{"formula": "Al transport along the coincidence interface of Mo(110) with TiN(111), Ti-terminated", "case": "matched at 14:13 surface cells, rotated by 0.8°, TiN strained by 0.2% and -2.7%", "xc": "DFT (PBEsol)", "remark": "the same calculation in r2SCAN missed its lab check; an idealized interface; may depend on the cell's width", "activation energy for migration of the Al interstitial or interstitialcy along [-111] [eV]": 1.07, "activation energy for migration of the Al interstitial or interstitialcy along [1-12] [eV]": 1.07}